HSE06 gives trigonal Ge5Si10C in P3m1 (-1% biaxial strain in the (0001) plane) a theoretical E_gap of 0.00 eV.
EV93 gives monoclinic C6H18SSi2 in C2/c (at 8 GPa) a theoretical E_gap of 5.44 eV.
PBEsol predicts that tetragonal Pb4CdS4Te in I4/m (+0.5% uniaxial strain along [100]) has a theoretical E_gap of 0.45 eV.
DD-RSH-CAM gives orthorhombic gallium oxide Ga2O3 in Pnma (on the lattice of Sc2O3) a theoretical E_gap of 3.59 eV. Measurements on unstrained Ga2O3 (C2/m) find a band gap of 4.9 eV (direct).